Simulation summary

amorphous In-Zn mixed oxide with a molar In-to-Zn ratio of 2:1, Zn atom (bonded to 4 O at 1.91 to 2.06 Å) (the higher in coupling of 2 such), defect-free, quenched sample 5 by HSE06 on r²SCAN geometries (remark: such values missed their lab check; a learned potential made the glass) -> zinc-67 quadrupolar coupling C_Q 40.4 MHz
ordered AlSb0.125As0.875 in F-43m, Fe interstitial, an ordered alloy by r²SCAN with HSE06 band edges (remark: a lower state may be missing; a further charge may be stable) -> lowest stable defect charge state 0.00 e
carbon in Fd-3m, C_i at the 30° Shockley partial, Burgers vector 1/6⟨112⟩, line along ⟨110⟩, glide plane (111), core structure: glide set, with its core atoms paired along the line, one defect per 10.1 Å of line by r²SCAN (remark: not checked against measurements) -> core-site defect level (+1/0) above bulk Ev 0.30 eV, core-site defect level (0/-1) above bulk Ev 3.06 eV, core-site defect level (-1/-2) above bulk Ev 3.86 eV, (+1/0) transition level above the bulk valence band maximum for the defect in bulk material 0.61 eV, (0/-1) transition level above the bulk valence band maximum for the defect in bulk material 3.69 eV
BHOC(CF3)(CHC(CF3)(O))(ads) → BOC(CF3)(CHC(CF3)(O))(ads) + H(ads) on Rh(100) by rev-vdW-DF2 (remark: not checked against measurements) -> reaction energy at infinite separation of the adsorbed species -0.78 eV
Σ3 (111)[1-10] symmetric tilt CSL boundary in CsCl-type NiAl with Al substituted by Ge, one solute atom per 0.57 nm² by GGA-PBEsol (remark: not checked against measurements; the fracture surfaces are metastable) -> Rice-Wang change in cleavage work per impurity atom (negative when embrittling), impurity left in place on cleavage -0.75 eV
the reaction Hf(MeCp)2(NH3)* → Hf(MeCp)2* + NH3* on Hf/N-terminated HfN(100) by r²SCAN+rVV10//rev-vdW-DF2 (remark: the same calculation in rev-vdW-DF2 missed its lab check; no saddle, as the path falls straight to the products) -> proposed-path barrier height above the adsorbed initial state 0.15 eV
bare Ga2O3(010) in its β phase, ordered monolayer of the sulfonic acid C6H6O3S (R-SO3H → RSO3* + H*, R = phenyl, H* on a surface anion), 4.37 molecules per nm², 3 per cell by BEEF-vdW on rev-vdW-DF2 geometries (remark: this kind of calculation missed its lab check; such changes were mostly too negative) -> ΔΦ (vacuum level shift, no band bending) -1.72 eV
BaZrO3 perovskite (2 La_Ba + 1 Ba vacancy per 8 f.u.), lowest arrangement found, stress-free, space group Pm, pseudocubic axes a ≤ b ≤ c by LDA (remark: the same calculation in r2SCAN+rVV10 missed its lab check; the cell is polar, so this may be a frozen ferroelectric's response) -> soft TO mode frequency for E ∥ a 50 cm-1, frequency of the soft mode polarized along b 125 cm-1, soft TO mode frequency for E ∥ c 240 cm-1, proportion of the ionic dielectric response along a arising from the soft phonon 0.31, b-axis soft-mode contribution normalized to the b-axis ionic dielectric constant 0.10, soft-mode share of the c-axis lattice permittivity 0.19
R3m γ-InSe with 2% Cl_Se (Cl concentration 3.4×10²⁰ cm⁻³), bulk layered crystal, periodic array of neutral dopants, site beside 3 In (in its layer's upper half, along z), at the undoped r2SCAN+rVV10 lattice, no spin-orbit coupling by TASK on r²SCAN+rVV10 geometries (remark: the same calculation in HSE06 missed its lab check; the sampled k-points may miss some valleys) -> increase in the absorption threshold energy on adding the same number of electrons to the undoped host in jellium 0.739 eV, Drude effective mass of the pure host with as many conduction electrons on a homogeneous positive background 0.361 m_e, bare plasma energy of the jellium-doped host at the same electron density 1.14 eV
NiSi2 in Fm-3m, Cr migration by the interstitial mechanism by r²SCAN -> Bader charge on Cr in the most stable configuration 0.42 e, Cr magnetic moment in the lowest-energy configuration 0 Bohr magnetons, relaxation volume in the lowest-energy state 5.4 Å³, minimum Cr-Si distance in the ground state 2.42 Å, minimum Cr-Ni distance in the ground state 2.72 Å
silicon carbodiimide nitride in Aea2, Cu substituting for Si by r²SCAN with HSE06 band edges (remark: the carriers may be the host's own; a charge may not be stable; this method missed its lab check) -> lowest stable defect charge state -3 e
aqueous [Rh(C2O4)(H2O)4]⁺, octahedral, singlet, ligand bound by 2 carboxyl O; ligand, in any protonation state: oxalate by ωB97M-V/SMD//B3LYP-D4 with 12 explicit outer waters -> total IAO charge on the outer water molecules 0.58 e
conversion of 5 Ti(CH3)Cl3 and 11 Si2H6 gas molecules into one formula unit of solid Ti5Si3 plus 15 SiH3Cl, 4 SiH4 and 5 CH4 in the gas phase by CCSD(T) with measured sublimation enthalpies and rev-vdW-DF2's formation energy of the solid -> reaction enthalpy at 298 K -7.10 eV
initial complex of WH2(O)F2 with SiH4 on the gas-phase ligand-exchange pathway to WH3(O)F + SiH3F, singlet by PBE0-D3(BJ)//ωB97X-D3(BJ) (remark: not checked against measurements) -> H_rel (298 K, separated reactants as zero) -7.4 kJ/mol
interstitial H in amorphous Sn-Zn-O with an Sn/Zn atomic ratio of 1/1, mean over sites by r²SCAN (remark: a learned potential made the glass; not checked against measurements; some of its traps are shallow in r2SCAN, and may ionise in a larger cell) -> relative energy of OH beside two trapped electrons with respect to the hydride (q = -1) -0.74 eV
surface reaction SiCl4* → SiCl3* + Cl* on the (110) face of CsCl-type RuSi with mixed Ru–Si termination and 16.5 preadsorbed Ru per nm², 0.97 nm² cell by RPBE//rev-vdW-DF2 (remark: the program warned about an electronic state; the saddle is mainly another motion than the bond's breaking; DFT didn't follow the whole path; further bonds break past the saddle; the reactant is unbound in this method, so this means little) -> energy barrier for the surface reaction from the adsorbed initial state 0.15 eV
(OH + H)/Si0.5Ge0.5(100) (one Si–OH and one Ge–H per dimer, alternate sides of the row), etch step (*Ge)2(*GeH)Si(OH) + HF(g) → (*Ge)(*GeH)SiF(OH) + *GeH (HF breaking the Si-Ge back bond), at the Si that starts bonded to O at 1.66, Ge at 2.38, Ge at 2.39 and Ge at 2.46 Å, whose 2.38 Å bond breaks, 1.22 nm² cell by r²SCAN+rVV10 (remark: its k-points omit Γ, so the gap may be too wide; one random arrangement of the alloy) -> theoretical HOMO–LUMO gap of the thin slab before the step, including surface states 1.49 eV, theoretical energy gap Eg of the thin slab with its surface states at the transition state 1.56 eV, theoretical energy gap Eg of the thin slab with its surface states after reaction, before product desorption 1.62 eV
KNbO3 perovskite, (110) film at +2% biaxial strain, space group P1, pseudocubic axes a ≤ b, single domain at 0 K and fixed strain by GGA-PBEsol (remark: the same calculation in r2SCAN+rVV10 missed its lab check; functionals disagree over twofold along one direction; functionals give different space groups; the cell is polar, so this may be a frozen ferroelectric's response; one mode may be slightly unstable) -> smallest principal value of the zero-frequency dielectric tensor 19.0, second-largest eigenvalue of the total (electronic + ionic) dielectric tensor 38.6, static dielectric constant εs (largest principal component) 48.3
gas-phase reaction Co(Me-amd)2 → CoH(Me-amd) + CH3NC(CH3)NCH2, Me-amd: N,N'-dimethylacetamidinate by transition-state theory on r²SCAN-D4//ωB97M-V with Lindemann falloff (remark: the same calculation in ωB97M-V missed its lab check on main-group rates; the saddle lies below the separated products; a ground state's spin is unsure; a bond opens before this saddle, over an unknown barrier) -> log₁₀ kub (s⁻¹), upper bound at T = 300 °C and p(N2) = 100 Pa -4.3
initially bare NbN(100) after substitution of 2.6 N per nm², each by 3 F, 0.78 nm² cell by r²SCAN+rVV10 -> Q_Bader (mean) of added F bound to 1 Nb -0.63 e, average F–Nb distance for added F with 1 bonded Nb neighbours 1.874 Å
otherwise clean AlN(10-10), reaction Ga(CH3)2* + H* → GaCH3* + CH4(g) (elimination from an adsorbed fragment; the group's CH3 leaves with the other site's H) at two bonded surface atoms (Al-H and N-Ga(CH3)2), 1.23 nm² cell by ωB97M-V//r²SCAN+rVV10 (remark: not checked against measurements; the forward barrier counts from a state in which a bond has already changed; the surface rearranged as it relaxed) -> Ea from an intermediate 1.90 eV, barrier for the back reaction of the adsorbed products 1.15 eV
zinc-blende GaAs in F-43m, N on As's site next to interstitial H, charge 0, spin 1/2, about C3v symmetry, nucleus: As with 4 Ga at 2.45 to 2.48 Å, 8.4 Å from the atom with the most spin, mean of 6 alike by HSE06 -> arsenic-75 quadrupolar coupling constant CQ 10.8 MHz, electric field gradient asymmetry parameter 0.23, spin density integrated over the atom's Voronoi cell 0.001 electrons
amorphous In-Zn mixed oxide with a molar In-to-Zn ratio of 1:2, Zn atom (bonded to 4 O; 3.88 Å from the defect) (the higher in coupling of 2 such) at an O vacancy (charge 0; the missing O was bonded to 4 Zn; nearest metals Zn at 1.6 Å, Zn at 1.7 Å, Zn at 1.8 Å, Zn at 2.4 Å and Zn at 3.4 Å) by LAK on r²SCAN geometries (remark: such values missed their lab check; a learned potential made the glass) -> zinc-67 quadrupolar coupling C_Q 18.2 MHz
boron nitride in F-43m, C substituting for N, net spin 1 μB at charge 0 and 0 μB at charge -1 by HISS (remark: such values missed their lab check) -> Franck–Condon shift dFC in charge state 0, from the geometry of charge state -1 0.85 eV, S (q = 0, from the q = -1 geometry) 7.2, accepting-mode phonon energy ħΩ for charge state 0, along the 0/-1 configuration coordinate 112 meV, Franck–Condon shift dFC in charge state -1, from the geometry of charge state 0 1.13 eV, S (q = -1, from the q = 0 geometry) 7.7, accepting-mode phonon energy ħΩ for charge state -1, along the 0/-1 configuration coordinate 145 meV